Calculated properties

formula  space group  functional  remark  magnetic moment [μ_B/atom]
orthorhombic CoVGe  Pnma  r2SCAN  -  0.00
tetragonal Nb2TaSi2  P4/mbm  r2SCAN  -  0.00
hexagonal BiRhDy  P-62m  r2SCAN+rVV10  4f moments left out  0.00
weberite calcium pyroantimonate  -  HSE06  -  0.00
triclinic RuGa16La7O36  P1  r2SCAN  the magnetic order is undecided  0.02
orthorhombic PdZr3C  Cmcm  r2SCAN  -  0.00
monoclinic manganese(III) metaphosphate (MnP3O9)  Cc  r2SCAN+U  the magnetic order is undecided  0.10
triclinic Fe3MnBi4O12  P1  r2SCAN  -  0.05